rSCAN predicts that a sheet of CdSeMoO6 (+3% biaxial strain in its plane) has an electron affinity of 5.35 eV.

DFT (LDA) gives a 2D sheet of ClF4Ge4N (remark: doubtful) an electron affinity of 2.58 eV.